DFT results

trigonal Au₂BaKSb₂ [P-3m1, No. 164] | phonons alone in r²SCAN, at 300 K | electron mean free path λ at 300 K (r2SCAN) 18.2 nm
AcPd3 [Pm-3m] | phonons alone in r²SCAN, at 300 K | electron mean free path λ at 300 K (r2SCAN) 30.0 nm
tetragonal Pd₂CaNaH₄ [P4/mmm, No. 123] | phonons alone in r²SCAN, at 300 K | electron mean free path λ at 300 K (r2SCAN) 28.6 nm
tetragonal Co₂YSi₂ [I4/mmm, No. 139] | phonons alone in r²SCAN, at 300 K | electron mean free path λ at 300 K (r2SCAN) 13.1 nm
tetragonal Ga₃CuY [I4mm, No. 107] | phonons alone in r²SCAN, at 300 K | electron mean free path λ at 300 K (r2SCAN) 12.2 nm
tetragonal Al₃Ir₄Mg [I4/mmm, No. 139] | phonons alone in r²SCAN, at 300 K | electron mean free path λ at 300 K (r2SCAN) 105.7 nm
CsCl-type OsTi | phonons alone in r²SCAN, at 300 K | electron mean free path λ at 300 K (r2SCAN) 61.3 nm
cubic OsLi₂Si [F-43m, No. 216] | phonons alone in r²SCAN, at 300 K | electron mean free path λ at 300 K (r2SCAN) 10.9 nm